Computed values

With r2SCAN, we obtain for Sb for Si in the film (site 11, with 6 Ti and 2 Si as neighbours) at a contact of amorphous Ti0.62Si0.38 on Si, sample 2 a volume added by the dopant of 9.37 Å³, an energy left once the dopant is taken out of 0.00028 eV and a volume change left once the dopant is taken out, in size of 0.0077 Å³.